Computed values

Q: What does RPBE//rev-vdW-DF2 give for HCOOH* → CHOH* + O* on Rh(111) precovered with 3.0 PF3/nm² (1.01 nm² of surface per periodic cell) (remark: not checked against measurements; an adsorbed state may be short-lived)?
A: The reaction energy with each species adsorbed separately is 0.54 eV.